a-InGaZnO4 (cooling rate 270 K/ps), Ga atom (with a share of the trapped electrons; neighbours O at 1.84, 1.97 and 1.98 Å; nearest metal In at 2.93 Å; 1.61 Å from the defect) at an O vacancy (charge 0; the missing O was bonded to 1 In, 1 Ga and 1 Zn; nearest metals Ga at 1.6 Å, In at 2.4 Å, Zn at 2.5 Å, Zn at 2.8 Å and In at 3.0 Å) by r²SCAN (remark: not checked against measurements; a learned potential made the glass; it may ionize in a larger cell; with the core hole its sign may differ) → Ga 1s binding energy shift in the initial-state approximation, relative to the Ga mean in the pristine film -0.03 eV, initial-state Ga 1s core-level shift (CLS) from the same atom's binding energy in the pristine structure 0.17 eV